Crystal	Case	Functional	Remark	Energy along the path relative to s = 0, at s = 0.29 Å [meV per 10-atom cell]	Energy along the path relative to s = 0, at s = 0.58 Å [meV per 10-atom cell]	Energy along the path relative to s = 0, at s = 0.9 Å [meV per 10-atom cell]	Energy along the path relative to s = 0, at s = 1.2 Å [meV per 10-atom cell]	Energy along the path relative to s = 0, at s = 1.51 Å [meV per 10-atom cell]
1L CuYP2S6 (CuInP2S6 prototype)	uniform polarization reversal at fixed lattice, starting with the dipole pointing up, s is the path length over all atoms	r2SCAN+rVV10	not checked against measurements	28.2	86.2	129.9	132.5	134.6